crystal, space group, case, functional, remark, result
beta-Ga2O3, C2/m, "Ca on Ga's site next to Cl on O's site, charge +2, spin 1, on the Ga site with 4 O at a mean 1.84 Å and the O site with 3 Ga at a mean 1.91 Å, about C1 symmetry, nucleus: Cl with 2 Ga at 2.36 Å and 1 Ca at 2.60 Å, part of the defect, 3.13 Å from the atom with the most spin", PBEsol on HSE06 geometries, the isotropic part lacks core polarization; in a test radical the isotropic part was over 25% off the all-electron value, a_iso(³⁵Cl) -0.10 MHz; anisotropic ³⁵Cl hyperfine parameter b (A∥ = a + 2b) 0.73 MHz
MgAl2O4 spinel, "Fd-3m, No. 227", "Ta substitutional on Mg, chemical potentials referenced to the elemental phases", HSE06 hybrid DFT, a hybrid suits this metal reservoir poorly; not checked against measurements, formation energy (EF = Eg/2) 3.41 eV; stable charge state q at midgap EF 3 e; E_form at the VBM (q = +3) -7.36 eV; E_form at the VBM (q = +2) -3.57 eV; E_form at the VBM (q = +1) 0.97 eV; E_form at the VBM (q = 0) 7.02 eV
gaseous Hf(OtBu)2, -, name: bis(tert-butoxo)hafnium, binary-encounter-Bethe (BEB) theory on G0W0 levels//ωB97X-D3(BJ), not checked against measurements, maximum total EI cross section 32.6 Å²; electron ionization (EI) cross-section peak energy 72 eV
a-InGaO (In:Ga = 2:1), -, "O atom (neighbours Ga at 1.93 Å (which has 5 O), In at 2.13 Å (5 O), In at 2.14 Å (5 O); 2.8 Å from the defect) at an O vacancy (charge 0; the missing O was bonded to 2 In and 1 Ga; nearest metals Ga at 1.7 Å, In at 1.9 Å, In at 2.4 Å, In at 3.0 Å and Ga at 3.1 Å), spectral broadening 1 eV, measured ZnO peak used as the energy calibration standard", r²SCAN with a full core hole, not checked against measurements; a learned potential made the glass, O K-edge absorption cross section at the 1st of 4 peaks 0.85 Mb; X-ray absorption cross-section σ at the 2nd of 4 O K-edge peaks 0.66 Mb; peak absorption cross section σ_peak at the oxygen K edge (3rd peak out of 4) 0.75 Mb; O K-edge absorption cross section at the 4th of 4 peaks 0.45 Mb
substitutional chlorine impurity (Cl_O) in low-density (5.24 g cm⁻³) amorphous InGaZnO4, -, "EF = CBM, chemical-potential references ½Cl2, ½O2", DD-PBE0, a learned potential made the glass; not checked against measurements, standard deviation of the defect formation energy across sites (q = +1) 0.26 eV
non-crystalline SiOCN with 11 atom % H (represented by Si40O40N18C10H14), -, "reaction Si-O + H2S → Si-SH + H-O of one molecule with one Si-O bond, attack at the Si of one SiO3N1 unit, 1.62 Å bond taken as typical, leaving O shared by 2 Si with a bridging angle of 120°", r²SCAN+rVV10, this method missed its lab check on reaction energies; the glass is a bond-switching model; the attacked bond doesn't fully break, "energy of reaction from the separated gas molecule and glass, negative when energetically favored 1.86 eV"
otherwise hydrogen-terminated Si(110) surface, -, "band of the bend of SiH bonded to three Si (4 modes per cell) at the reacting site after the step H2O(g) → OH* + H* (at two bonded surface atoms (bare Si and bare Si)), computational cell 1.3 nm² in area", r²SCAN+rVV10, not checked against measurements; the product may have lower forms, per-cell infrared absorption intensity for light polarized normal to the surface 2.6 km/mol
Mo(110) with a (2×1) half-layer of O in threefold hollows, -, "band of the rock of CH3 bonded to N (mixed with the antisymmetric N-C stretch of CH3 bonded to N; the 4th highest in wavenumber of 4 such; one mode per cell) at the reacting site after the step SiMe3(NMe2) → SiMe3* + NMe2*, computational cell 1.1 nm² in area", rev-vdW-DF2, such values missed their lab check in r2SCAN+rVV10; the product may have lower forms, ω_harm 1000 cm^-1
*N(CH3)2 → *CH3NCH2 + *H on the Co/Si-terminated CoSi2(110) facet, -, -, r²SCAN+rVV10//rev-vdW-DF2, not checked against measurements, ΔE_rxn (species adsorbed separately) 0.25 eV
Pd2Si, "P-62m, No. 189", Na at an interstitial site, r2SCAN meta-GGA, -, net Bader charge of sodium 0.76 e; local magnetic moment on Na 0 μB; V_rel 20.6 Å3; minimum Na-Pd distance 2.56 Å; minimum Na-Si distance 2.75 Å
IrO2, "P42/mnm, No. 136", Fe hopping between interstitial positions, r2SCAN meta-GGA, not checked against measurements, "migration energy along [001] 0.35 eV; Em (3D) 2.20 eV; formation energy of the highest transition state for Fe migration, referenced to bulk Fe 1.98 eV"
zinc-blende GaAs, F-43m, "interstitial Cl, charge +1, no free-carrier scattering, 1e20 defects/cm³", PBEsol (partly with r²SCAN force constants) + T-matrix and Boltzmann transport, "the same calculation in r2SCAN missed its lab check on dopants that give free carriers; the defect's scattering is probably a little low; from a small supercell, whose images affect the defect strongly; rough, as an atom is too loosely held to be harmonic", "avg. phonon-defect scattering rate (ΔIFC only, f = 0.5 THz) 0.035 ns⁻¹; avg. phonon-defect scattering rate (ΔIFC only, f = 1 THz) 1.2 ns⁻¹; avg. phonon-defect scattering rate (ΔIFC only, f = 1.5 THz) 60 ns⁻¹; avg. phonon-defect scattering rate (ΔIFC only, f = 2 THz) 66 ns⁻¹; avg. phonon-defect scattering rate (ΔIFC only, f = 3 THz) 50 ns⁻¹; avg. phonon-defect scattering rate (ΔIFC only, f = 4 THz) 29 ns⁻¹"
wurtzite AlN, -, "Si substitutional on Al adjacent to a B substitutional on Al, charge -1, C1 symmetry, local vibrational mode: the 2nd highest of 4, mainly a stretch of N-B, in a phonon gap", HSE06 at r²SCAN's lattice, "its lab check passed, but had no case like this", harmonic vibrational wavenumber 608 cm^-1
product complex of the vapor-phase ligand redistribution Ti(CH3)F3 + Al(CH3)3 → Ti(CH3)2F2 + Al(CH3)2F, -, spin-zero state, ωB97X-D3(BJ), -, entropy change from the isolated reactants at 298 K and 1 bar -168.2 J/(mol K); length of the extra fluorine-aluminum bond connecting the two reaction partners 1.83 Å; F-Al MBO (additional reactant–reactant bond) 0.56; Hirshfeld charge of the first reactant fragment -0.08 e
dimerized Si0.5Ge0.5(100) (2×1) with one Cl adsorbed on every dimer atom, -, "one impact of a neutral 35 eV Ar atom, polar angle 0°, aim 0.1 Å from highest Si, trajectory clearing Cl at 1.9 Å above the top by 0.64 Å and Si at the top by 0.10 Å, T_slab = 0 K, depth origin at the host's highest atom, positive downward", r²SCAN molecular dynamics, "one trajectory, not a mean", ΔE_pot(t = 35 fs) 2.85 eV; ΔE_pot(t = 45.8 fs) 6.41 eV; ΔE_pot(t = 113.7 fs) 17.90 eV; ΔE_pot(t = 233.3 fs) 17.72 eV; ΔE_pot(t = 329.3 fs) 15.87 eV; ΔE_pot(t = 395.3 fs) 13.85 eV
polar orthorhombic (Pca21) Hf0.75Zr0.25O2 with Ca on 3.12% of the cation sites and compensating vacancies on 1.56% of the O sites, -, "stress-free, one quasi-random Hf23Zr8CaO63 cell", DFT (PBEsol), -, average low-frequency dielectric constant at constant strain 23.2; static dielectric constant along the long a axis at fixed strain 20.6; ε22^S (static) 24.9; static k value along the polar c axis at fixed strain 24.0